First-principles data

wurtzite aluminum nitride, Ge_Al-V_Al complex, charge 0, spin 1, about C1 symmetry, nucleus: Al with 4 N at 1.87 to 1.89 Å, 1.87 Å from the atom with the most spin, the higher in isotropic coupling's size of 2 such by DD-PBE0 on HSE06 geometries (remark: the isotropic part lacks core polarization) => a_iso(²⁷Al) -14.4 MHz, ²⁷Al anisotropic hyperfine constant b (A∥ = a + 2b) 0.55 MHz
corundum (alumina), Ge_Al-N_O complex, charge +1, spin 1/2, about C1 symmetry, nucleus: Al with 5 O at 1.82 to 2.01 Å and 1 N at 2.10 Å, 2.1 Å from the atom with the most spin by DD-PBE0 on HSE06 geometries (remark: the isotropic part lacks core polarization) => a_iso(²⁷Al) 0.47 MHz, ²⁷Al anisotropic hyperfine constant b (A∥ = a + 2b) 3.82 MHz